DFT results

* selenium disulfide (space group C2, no. 5): PBE+D3(BJ) (remark: doubtful: the cell and its end members may not have kept one structure) energy of mixing from Se and S in the P3221 structure 27.39 meV/atom